compound; symmetry; theory; result
TcCl3; R-3m; r2SCAN+rVV10; formation energy -1.0 eV atom⁻¹
KLiO; Cmce; r²SCAN; mean atomic volume 15 Å^3/atom
Sm2Mn3O8; C2/m; r2SCAN+U; mean atomic volume 13 Å^3/atom
KLa2NbO6; P21/c; r²SCAN; "mass density 5.42 g/cc; energy above the convex hull of competing phases 83 meV atom⁻¹; atomization energy per atom 6.43 eV atom⁻¹"